Q: What does rVV10 give for InGa3BAs5 (R3m)?
A: The N(E) within ~0.2 eV of E_F is 0.035 states/eV per atom.

Q: What does HSE06+D3 give for SiHBr3 (P63)?
A: The cell length a is 7.214 angstrom, the unit-cell parameter c is 7.329 angstrom, the density is 2.702 g/cm³, the mean nearest-neighbour (NN) spacing is 1.904 angstrom, the shortest Si nearest-neighbour distance is 1.466 angstrom and the longest Si–X distance (X = first-shell neighbor) is 1.466 angstrom.